Relaxed structures from a DFT study of the Ga vacancy at the P core of the Lomer edge dislocation in GaP (F-43m)

They can include metastable forms and reference structures, such as a clean host or a free molecule. Learned potentials proposed many of the starting structures, and made any amorphous part.

The defect in the dipole's cell (Ga279P280, charge -1), relaxed in r2SCAN:
559
Lattice="19.1433 -19.3605 -1.9294 19.1434 19.3605 1.9258 0 0 15.4207" pbc="T T T"
Ga 19.156 -17.299 -0.002
P 17.342 -15.87 -0.002
P 21.174 -15.919 -0.002
Ga 19.647 -11.77 -0.002
Ga 23.487 -11.803 -0.002
Ga 15.891 -11.672 -0.001
Ga 12.107 -11.528 -0.001
P 25.487 -10.455 -0.002
P 21.585 -10.387 -0.002
P 14.045 -10.284 -0.001
P 17.807 -10.339 -0.001
Ga 8.294 -6.42 0
Ga 12.109 -6.429 -0.001
Ga 15.869 -6.313 0
Ga 19.601 -6.208 0.001
Ga 23.455 -6.196 -0.002
Ga 27.376 -6.12 -0.003
Ga 31.317 -6.122 -0.002
P 10.205 -5.162 0
P 6.46 -5.025 0
P 13.947 -5.035 0
P 17.657 -4.841 0
P 21.479 -4.811 0.005
P 25.361 -4.761 -0.001
P 33.347 -4.771 -0.004
P 29.349 -4.651 -0.002
Ga 9.005 -1.186 -0.001
Ga 11.428 -1.187 0
Ga 5.33 -0.79 0
Ga 15.116 -0.787 0.001
Ga 1.474 -0.714 0.001
Ga 18.998 -0.687 0.008
Ga 35.88 -0.672 -0.002
Ga 31.944 -0.592 0.004
Ga 22.956 -0.547 0.042
Ga 26.695 -0.538 0.003
P 24.759 0.955 0.12
P 18.792 -18.647 1.926
Ga 21.388 -14.551 1.925
Ga 17.565 -14.508 1.926
P 23.399 -13.201 1.925
P 19.529 -13.141 1.925
P 15.811 -12.999 1.926
Ga 10.18 -9.001 1.916
Ga 14.049 -8.982 1.923
Ga 17.818 -8.994 1.925
Ga 21.596 -8.992 1.925
Ga 25.481 -9.02 1.925
Ga 29.347 -9.031 1.925
P 8.265 -7.712 1.925
P 12.116 -7.73 1.922
P 15.932 -7.636 1.925
P 19.687 -7.586 1.925
P 23.529 -7.607 1.925
P 27.415 -7.56 1.925
Ga 10.211 -3.882 1.926
Ga 6.583 -3.716 1.927
Ga 13.842 -3.72 1.926
Ga 17.482 -3.475 1.926
Ga 21.321 -3.414 1.925
Ga 25.233 -3.353 1.925
Ga 33.481 -3.377 1.925
Ga 29.319 -3.211 1.925
P 8.457 -2.426 1.927
P 11.969 -2.43 1.927
P 4.923 -2.128 1.928
P 15.505 -2.134 1.926
P 19.304 -2.057 1.926
P 23.182 -1.996 1.925
P 35.561 -2.033 1.924
P 27.149 -1.904 1.925
P 31.552 -1.937 1.925
Ga 7.864 1.835 1.927
Ga 12.59 1.831 1.927
Ga 3.882 2.015 1.928
Ga 16.598 2.024 1.927
Ga 20.562 2.109 1.926
Ga 34.502 2.117 1.924
P 27.61 2.446 1.926
Ga 30.987 2.563 1.925
P 10.215 2.985 1.927
Ga 24.788 3.183 1.926
P 5.987 3.331 1.927
P 14.459 3.331 1.927
P 18.455 3.447 1.927
P 22.321 3.62 1.926
P 32.912 3.779 1.924
P 29.171 3.952 1.925
Ga 8.264 7.418 1.927
Ga 12.144 7.416 1.927
Ga 16.063 7.557 1.926
Ga 19.89 7.603 1.926
Ga 23.641 7.658 1.925
Ga 27.357 7.758 1.925
P 10.204 8.883 1.927
P 14.062 8.906 1.927
P 17.954 8.985 1.926
P 21.738 9.02 1.926
P 29.292 9.048 1.925
P 25.47 9.08 1.926
Ga 23.688 13.045 1.926
Ga 19.967 13.137 1.926
Ga 16.108 13.153 1.926
P 18.091 14.534 1.926
P 21.903 14.519 1.926
P 24.759 0.957 3.729
Ga 25.5 4.8 3.735
Ga 12.099 -11.552 3.826
P 14.038 -10.295 3.838
Ga 12.11 -6.43 3.847
Ga 19.602 -6.208 3.85
P 21.479 -4.811 3.846
Ga 18.997 -0.688 3.844
Ga 31.944 -0.591 3.845
Ga 22.955 -0.547 3.808
Ga 26.693 -0.536 3.846
P 20.828 0.736 3.846
P 28.279 1.293 3.764
Ga 18.17 4.811 3.848
Ga 21.948 4.913 3.844
Ga 29.234 5.312 3.843
P 27.253 6.413 3.81
P 31.201 6.503 3.819
Ga 25.485 10.376 3.846
Ga 19.172 -17.3 3.854
P 17.366 -15.868 3.855
P 21.185 -15.919 3.854
Ga 19.648 -11.769 3.852
Ga 23.488 -11.802 3.852
Ga 15.893 -11.672 3.852
P 25.488 -10.455 3.852
P 21.587 -10.386 3.852
P 17.808 -10.338 3.852
Ga 8.295 -6.421 3.851
Ga 15.869 -6.314 3.851
Ga 23.455 -6.196 3.851
Ga 27.376 -6.12 3.853
Ga 31.317 -6.122 3.852
P 10.206 -5.164 3.852
P 6.462 -5.026 3.853
P 13.948 -5.036 3.851
P 17.658 -4.842 3.851
P 25.361 -4.761 3.851
P 33.347 -4.77 3.854
P 29.349 -4.651 3.851
Ga 9.005 -1.188 3.855
Ga 11.429 -1.189 3.854
Ga 5.33 -0.79 3.855
Ga 15.115 -0.79 3.853
Ga 1.474 -0.714 3.855
Ga 35.88 -0.671 3.851
P 7.431 0.516 3.855
P 13.005 0.511 3.855
P 3.524 0.667 3.856
P 16.923 0.667 3.853
P 34.053 0.783 3.854
P 30.505 1.289 3.855
Ga 10.209 4.451 3.853
Ga 6.148 4.716 3.854
Ga 14.27 4.715 3.852
Ga 33.014 5.089 3.858
P 8.245 5.971 3.854
P 12.168 5.968 3.853
P 16.151 6.16 3.853
P 19.987 6.256 3.865
P 23.732 6.367 3.87
Ga 14.071 10.337 3.854
Ga 17.956 10.367 3.856
Ga 21.733 10.356 3.852
P 23.61 11.73 3.852
P 12.138 11.8 3.854
P 16.024 11.752 3.855
P 19.868 11.771 3.854
Ga 18.277 15.907 3.854
Ga 22.098 15.875 3.853
P 20.278 17.296 3.853
P 23.178 -1.98 5.741
Ga 27.355 7.76 5.719
P 18.792 -18.647 5.781
Ga 17.582 -14.505 5.782
Ga 21.396 -14.55 5.781
P 23.405 -13.199 5.781
P 19.542 -13.137 5.781
P 15.833 -12.995 5.783
Ga 10.184 -9.005 5.757
Ga 14.048 -8.991 5.768
Ga 17.82 -8.993 5.778
Ga 21.596 -8.992 5.779
Ga 25.482 -9.02 5.78
Ga 29.348 -9.032 5.78
P 8.273 -7.712 5.778
P 12.119 -7.732 5.769
P 15.93 -7.641 5.774
P 19.687 -7.585 5.776
P 23.529 -7.607 5.778
P 27.416 -7.561 5.779
Ga 10.212 -3.885 5.781
Ga 6.583 -3.719 5.782
Ga 13.839 -3.727 5.781
Ga 17.48 -3.478 5.776
Ga 21.319 -3.413 5.76
Ga 33.481 -3.371 5.78
Ga 25.234 -3.344 5.77
Ga 29.339 -3.215 5.778
P 8.457 -2.429 5.781
P 11.969 -2.432 5.782
P 4.924 -2.129 5.783
P 15.501 -2.137 5.78
P 19.3 -2.054 5.772
P 35.562 -2.031 5.779
P 27.174 -1.901 5.762
P 31.555 -1.927 5.778
Ga 7.865 1.834 5.782
Ga 12.571 1.83 5.781
Ga 3.889 2.014 5.783
Ga 16.55 2.014 5.78
Ga 20.426 2.076 5.774
Ga 24.218 2.081 5.761
Ga 34.532 2.117 5.783
Ga 27.678 2.586 5.755
Ga 31.006 2.573 5.792
P 10.211 2.985 5.781
P 5.991 3.331 5.782
P 14.435 3.33 5.781
P 18.389 3.444 5.779
P 22.224 3.504 5.76
P 25.748 3.774 5.832
P 32.947 3.768 5.785
P 29.35 4.103 5.786
Ga 8.266 7.418 5.782
Ga 12.146 7.415 5.781
Ga 16.066 7.556 5.781
Ga 19.892 7.604 5.791
Ga 23.645 7.685 5.775
P 10.206 8.883 5.782
P 14.064 8.905 5.782
P 17.956 8.984 5.788
P 21.734 9.029 5.786
P 29.296 9.046 5.754
P 25.478 9.089 5.776
Ga 23.69 13.045 5.778
Ga 19.967 13.138 5.781
Ga 16.108 13.153 5.783
P 18.091 14.534 5.782
P 21.904 14.519 5.781
Ga 19.172 -17.3 7.709
P 17.367 -15.867 7.709
P 21.186 -15.918 7.708
Ga 19.656 -11.766 7.709
Ga 23.492 -11.8 7.708
Ga 15.907 -11.666 7.71
Ga 12.135 -11.517 7.71
P 25.49 -10.453 7.708
P 21.592 -10.382 7.709
P 10.201 -10.262 7.71
P 14.067 -10.269 7.71
P 17.819 -10.331 7.71
Ga 8.301 -6.426 7.709
Ga 12.104 -6.447 7.709
Ga 15.864 -6.323 7.707
Ga 19.6 -6.208 7.7
Ga 23.453 -6.194 7.703
Ga 27.377 -6.12 7.705
Ga 31.319 -6.124 7.707
P 10.209 -5.167 7.709
P 6.466 -5.029 7.709
P 13.941 -5.046 7.708
P 17.652 -4.846 7.704
P 21.476 -4.808 7.692
P 25.36 -4.757 7.698
P 33.346 -4.767 7.708
P 29.352 -4.654 7.705
Ga 9.002 -1.191 7.709
Ga 11.424 -1.192 7.709
Ga 5.33 -0.791 7.71
Ga 15.099 -0.796 7.708
Ga 1.474 -0.714 7.71
Ga 18.961 -0.71 7.705
Ga 22.843 -0.675 7.705
Ga 35.876 -0.67 7.707
Ga 26.774 -0.581 7.707
Ga 31.924 -0.578 7.706
P 7.431 0.515 7.71
P 12.995 0.511 7.709
P 3.524 0.667 7.71
P 16.902 0.663 7.708
P 20.783 0.716 7.704
P 24.661 0.774 7.715
P 34.05 0.785 7.708
P 28.233 1.283 7.684
P 30.47 1.285 7.708
Ga 10.21 4.452 7.709
Ga 6.152 4.716 7.71
Ga 14.271 4.714 7.708
Ga 18.173 4.808 7.707
Ga 21.988 4.842 7.694
Ga 25.655 5.085 7.73
Ga 33.038 5.092 7.712
Ga 29.332 5.358 7.713
P 8.247 5.972 7.71
P 12.17 5.969 7.709
P 16.156 6.159 7.709
P 20.023 6.222 7.708
P 23.722 6.369 7.711
P 27.406 6.567 7.708
P 31.27 6.559 7.704
Ga 14.072 10.337 7.709
Ga 17.957 10.367 7.714
Ga 21.733 10.365 7.708
Ga 25.494 10.381 7.702
P 23.616 11.731 7.706
P 12.139 11.799 7.709
P 16.025 11.753 7.712
P 19.867 11.775 7.711
Ga 18.277 15.909 7.709
Ga 22.099 15.875 7.709
P 20.279 17.296 7.708
P 18.792 -18.647 9.636
Ga 17.582 -14.505 9.635
Ga 21.396 -14.55 9.636
P 23.405 -13.199 9.636
P 19.542 -13.137 9.636
P 15.833 -12.995 9.636
Ga 14.049 -8.988 9.65
Ga 17.823 -8.987 9.638
Ga 21.598 -8.987 9.636
Ga 25.481 -9.017 9.636
Ga 29.348 -9.03 9.635
P 8.273 -7.711 9.641
P 12.12 -7.731 9.649
P 15.932 -7.637 9.643
P 19.691 -7.575 9.637
P 23.531 -7.599 9.636
P 27.416 -7.558 9.635
Ga 10.21 -3.886 9.637
Ga 6.582 -3.72 9.637
Ga 13.835 -3.73 9.636
Ga 17.469 -3.485 9.635
Ga 21.289 -3.453 9.635
Ga 25.224 -3.37 9.635
Ga 33.478 -3.371 9.635
Ga 29.342 -3.225 9.635
P 8.455 -2.43 9.636
P 11.966 -2.433 9.637
P 4.923 -2.13 9.637
P 15.494 -2.14 9.635
P 19.288 -2.065 9.635
P 23.145 -2.039 9.636
P 35.56 -2.032 9.635
P 27.157 -1.93 9.635
P 31.55 -1.928 9.635
Ga 7.864 1.833 9.637
Ga 12.567 1.83 9.637
Ga 3.889 2.014 9.638
Ga 16.541 2.011 9.636
Ga 20.404 2.057 9.636
Ga 24.175 2.106 9.635
Ga 34.53 2.119 9.635
Ga 27.693 2.563 9.636
Ga 30.997 2.566 9.636
P 10.21 2.985 9.637
P 5.992 3.331 9.637
P 14.431 3.33 9.637
P 18.382 3.44 9.636
P 22.2 3.494 9.636
P 25.754 3.758 9.636
P 32.941 3.766 9.635
P 29.345 4.106 9.636
Ga 8.268 7.419 9.637
Ga 12.148 7.416 9.637
Ga 16.069 7.555 9.637
Ga 19.908 7.584 9.636
Ga 23.645 7.686 9.636
Ga 27.406 7.851 9.636
P 10.207 8.884 9.637
P 14.067 8.905 9.637
P 17.968 8.973 9.637
P 21.737 9.029 9.636
P 25.477 9.098 9.636
Ga 23.693 13.043 9.636
Ga 19.967 13.142 9.636
Ga 16.107 13.157 9.637
P 18.091 14.537 9.637
P 21.907 14.518 9.636
Ga 10.185 -9.004 9.662
Ga 25.655 5.085 11.542
Ga 19.172 -17.3 11.563
P 17.366 -15.868 11.562
P 21.185 -15.919 11.563
Ga 19.648 -11.768 11.564
Ga 23.488 -11.801 11.563
Ga 15.895 -11.67 11.565
Ga 12.099 -11.551 11.593
P 25.488 -10.453 11.563
P 21.587 -10.383 11.563
P 14.039 -10.294 11.58
P 17.81 -10.334 11.565
Ga 8.295 -6.421 11.569
Ga 12.11 -6.43 11.572
Ga 15.87 -6.312 11.568
Ga 19.601 -6.207 11.572
Ga 23.454 -6.194 11.568
Ga 27.377 -6.12 11.565
Ga 31.319 -6.124 11.563
P 10.206 -5.163 11.567
P 6.461 -5.026 11.566
P 13.947 -5.035 11.569
P 17.657 -4.839 11.569
P 21.478 -4.807 11.579
P 25.361 -4.757 11.572
P 33.347 -4.769 11.562
P 29.353 -4.654 11.565
Ga 9.002 -1.19 11.564
Ga 11.424 -1.192 11.565
Ga 5.33 -0.791 11.565
Ga 15.099 -0.795 11.564
Ga 1.474 -0.715 11.565
Ga 18.961 -0.71 11.566
Ga 22.843 -0.675 11.567
Ga 35.876 -0.67 11.562
Ga 26.774 -0.581 11.563
Ga 31.924 -0.578 11.564
P 7.431 0.516 11.565
P 12.995 0.512 11.564
P 3.524 0.666 11.565
P 16.902 0.663 11.564
P 20.783 0.716 11.568
P 24.662 0.774 11.555
P 34.05 0.785 11.561
P 28.233 1.283 11.588
P 30.47 1.285 11.564
Ga 10.21 4.452 11.565
Ga 6.152 4.716 11.565
Ga 14.271 4.714 11.565
Ga 18.172 4.808 11.566
Ga 21.988 4.842 11.579
Ga 33.038 5.093 11.559
Ga 29.332 5.358 11.559
P 8.247 5.972 11.565
P 12.17 5.969 11.565
P 16.156 6.159 11.564
P 20.023 6.222 11.565
P 23.722 6.369 11.561
P 27.406 6.567 11.564
P 31.27 6.559 11.567
Ga 14.073 10.336 11.564
Ga 17.957 10.368 11.56
Ga 21.733 10.366 11.564
Ga 25.494 10.381 11.57
P 23.616 11.731 11.565
P 12.14 11.798 11.564
P 16.025 11.753 11.562
P 19.867 11.775 11.562
Ga 18.276 15.909 11.564
Ga 22.098 15.875 11.564
P 20.279 17.296 11.564
P 25.747 3.774 13.44
P 18.792 -18.647 13.491
Ga 21.388 -14.551 13.491
Ga 17.566 -14.507 13.491
P 23.399 -13.2 13.491
P 19.53 -13.139 13.491
P 15.812 -12.998 13.492
Ga 10.18 -9 13.503
Ga 14.049 -8.981 13.496
Ga 17.818 -8.993 13.494
Ga 21.595 -8.992 13.492
Ga 25.481 -9.02 13.491
Ga 29.347 -9.031 13.491
P 8.265 -7.712 13.495
P 12.116 -7.73 13.497
P 15.932 -7.636 13.494
P 19.687 -7.585 13.495
P 23.528 -7.607 13.492
P 27.415 -7.561 13.491
Ga 10.211 -3.882 13.494
Ga 6.582 -3.717 13.494
Ga 13.841 -3.719 13.495
Ga 17.481 -3.474 13.497
Ga 21.32 -3.413 13.511
Ga 33.481 -3.372 13.49
Ga 25.234 -3.343 13.501
Ga 29.34 -3.215 13.492
P 8.456 -2.426 13.493
P 11.968 -2.429 13.494
P 4.923 -2.127 13.493
P 15.504 -2.132 13.494
P 19.301 -2.052 13.501
P 23.178 -1.98 13.53
P 35.562 -2.032 13.49
P 27.175 -1.902 13.507
P 31.556 -1.928 13.492
Ga 7.865 1.834 13.492
Ga 12.571 1.831 13.492
Ga 3.888 2.014 13.493
Ga 16.55 2.014 13.493
Ga 20.426 2.076 13.498
Ga 24.218 2.08 13.511
Ga 34.532 2.117 13.486
Ga 27.678 2.586 13.517
Ga 31.006 2.573 13.48
P 10.211 2.985 13.493
P 5.991 3.331 13.492
P 14.435 3.33 13.493
P 18.389 3.444 13.494
P 22.224 3.504 13.512
P 32.947 3.768 13.486
P 29.35 4.103 13.486
Ga 8.265 7.418 13.493
Ga 12.146 7.416 13.493
Ga 16.066 7.556 13.492
Ga 19.892 7.604 13.482
Ga 23.645 7.685 13.497
P 10.205 8.883 13.492
P 14.064 8.905 13.492
P 17.956 8.984 13.486
P 21.734 9.029 13.486
P 29.297 9.046 13.517
P 25.478 9.089 13.496
Ga 23.689 13.045 13.493
Ga 19.967 13.138 13.492
Ga 16.108 13.154 13.491
P 18.091 14.535 13.492
P 21.904 14.519 13.492
Ga 27.356 7.761 13.553
P 7.431 0.517 15.42
P 13.005 0.512 15.419
P 3.523 0.667 15.421
P 16.924 0.669 15.421
P 20.829 0.737 15.426
P 34.053 0.782 15.415
P 30.505 1.288 15.416
Ga 10.209 4.452 15.421
Ga 6.148 4.716 15.42
Ga 14.27 4.714 15.422
Ga 18.169 4.811 15.425
Ga 21.948 4.912 15.428
Ga 33.015 5.09 15.412
Ga 29.234 5.313 15.428
P 8.244 5.971 15.42
P 12.168 5.969 15.421
P 16.151 6.16 15.421
P 19.987 6.256 15.408
P 23.732 6.366 15.402
Ga 14.071 10.337 15.42
Ga 17.956 10.367 15.418
Ga 21.733 10.357 15.42
Ga 25.485 10.376 15.426
P 23.61 11.73 15.42
P 12.138 11.8 15.42
P 16.024 11.752 15.418
P 19.868 11.771 15.419
Ga 18.277 15.908 15.419
Ga 22.097 15.876 15.42
P 20.278 17.297 15.419
P 28.279 1.293 15.508
Ga 25.499 4.799 15.538
P 27.252 6.412 15.461
P 31.201 6.503 15.451
